amorphous InGaZnO4 of low density (5.24 g/cm³), O atom (bonded to 2 In and 1 Zn; to 2 In and 2 Zn without the defect; 3.67 Å from the defect) at an O vacancy (charge 0; the missing O was bonded to 2 In and 1 Zn; nearest metals In at 1.8 Å, Zn at 2.1 Å, In at 2.5 Å, Ga at 3.1 Å and Ga at 3.6 Å) / LAK on r2SCAN geometries (remark: such values missed their lab check; a learned potential made the glass) / nuclear quadrupole coupling constant C_Q of ¹⁷O 3.73 MHz